## free pair of neutral iron and strontium atoms, lowest electronic state found, spin-unrestricted
scalar-relativistic r²SCAN results
net number of unpaired electrons at 0.8 Å: 0.00
net number of unpaired electrons at 0.9 Å: 0.00
net number of unpaired electrons at 1 Å: 0.00
net number of unpaired electrons at 1.1 Å: 0.00
net number of unpaired electrons at 1.2 Å: 0.00
net number of unpaired electrons at 1.3 Å: 0.00

## reaction RuF(NH2)(g) → RuF(g) + NH2(g)
CCSD(T)//ωB97X-D3(BJ) results
remark: not checked against measurements
bond strength (BDE, 0 K): 3.50 eV